Simulation summary

Task: estimate the DFT-r2SCAN result for Ti2Zn (Cmcm).
Answer: real part of the dielectric function at 633 nm 4.4 and ε_2 at 633 nm 23

Q: What does DFT-r2SCAN give for HfZrB4 (Pmmm)?
A: The real part of the dielectric function at 633 nm is 3.1 and the ε_2 at 633 nm is 22.

Q: What does DFT-r2SCAN give for Y2Pd6B (Fm-3m)?
A: The real part of the dielectric function at 633 nm is 2.3 and the ε_2 at 633 nm is 20.

Task: estimate the r2SCAN+rVV10 result for TiSbS4 (P2/m).
Answer: real part of the dielectric function at 633 nm 5.3 and ε_2 at 633 nm 5.9

Task: estimate the DFT-r2SCAN result for ZrCu3Ge2 (C2/m).
Answer: real part of the dielectric function at 633 nm 4.4 and ε_2 at 633 nm 21

Q: What does DFT-r2SCAN give for Ti2Co2CuAl5 (P4/mbm)?
A: The real part of the dielectric function at 633 nm is -3.4 and the ε_2 at 633 nm is 23.

Q: What does DFT-r2SCAN give for Ca3MgSc3Se8 (R-3m)?
A: The real part of the dielectric function at 633 nm is 6.2 and the ε_2 at 633 nm is 0.35.

Task: estimate the DFT-r2SCAN result for WPt8 (I4/mmm).
Answer: real part of the dielectric function at 633 nm -12 and ε_2 at 633 nm 39

Q: What does DFT-r2SCAN give for SrAgTe2S4 (I-42m)?
A: The real part of the dielectric function at 633 nm is -5.5 and the ε_2 at 633 nm is 10.

Q: What does DFT-r2SCAN give for La2CuZn (P4/mmm)?
A: The real part of the dielectric function at 633 nm is -3.9 and the ε_2 at 633 nm is 18.

Task: estimate the r2SCAN+rVV10 result for Ba2Sn3Bi2 (C2/m).
Answer: real part of the dielectric function at 633 nm -5.2 and ε_2 at 633 nm 20

Q: What does DFT-r2SCAN give for skutterudite RhP3?
A: The real part of the dielectric function at 633 nm is 22 and the ε_2 at 633 nm is 3.0.